Calculations on 3.65 Å phase (H6MgO6Si) (space group P2_1, monoclinic) with DFT-r2SCAN yield a density of 2.66 g/cm³, an E_compound − E_competing phases of 29 meV per atom and a cohesive energy (E_coh) of 4.42 eV/atom.
Calculations on H6LaNaSr (space group P3, trigonal) with DFT-r2SCAN yield a bulk modulus B0 of 37 GPa.